Calculated properties

Task: estimate the r2SCAN result for a Ga atom (bonded to 4 O; 3.00 Å from the defect) at interstitial H (charge +1; as a hydroxyl; nearest metals Ga at 2.4 Å, Zn at 2.5 Å, Zn at 2.7 Å, Zn at 2.8 Å and Ga at 3.0 Å) in a-InGaZnO4 (remark: not checked against measurements; a learned potential made the glass; without the cell's charged background, about 0.2 eV higher per unit of positive charge; with the core hole its sign may differ).
Answer: initial-state Ga 1s binding energy relative to the average for gallium in the defect-free film 0.04 eV and initial-state Ga 1s core-level binding energy shift relative to the same atom in the defect-free structure 0.10 eV